DFT results

formula; space group; theory; result
triclinic As2 Cu1 Mn2 O8; P-1; r2SCAN+U; "As 4p PDOS per atom integrated over occupied states 1.2; occupied As 4p band center relative to the valence band maximum -6.03 eV; O 2p PDOS per atom integrated over occupied states 5.1; occupied O 2p band center relative to the valence band maximum -3.86 eV"
trigonal Cl6 Hf1 Zn1; P-31c; r2SCAN+rVV10; atomisation energy per atom including spin-orbit effects 3.85 eV atom⁻¹